DFT results

Task: estimate the r2SCAN with HSE06 band edges result for the Mg(Cu) defect in CuOSbSe2Sr (space group P2_1/m, monoclinic).
Answer: (+1/−1) level relative to the valence band maximum 1.49 eV and (+1/−1) level's depth below the conduction band minimum 0.37 eV